{"compound": "B-Nb2O5", "space_group": "C2/c", "system": "(111) surface", "method": "the study of adsorption in HSE06+D4 (starting from r2SCAN's structures)", "OH adsorption energy (HSE06+D4) [eV]": 1.81}
{"compound": "rhombohedral perovskite BiAlO3", "system": "(11-20) surface plane, slab: large", "method": "the study of adsorption in HSE06+D4 (starting from r2SCAN's structures)", "OH adsorption energy (HSE06+D4) [eV]": 1.18}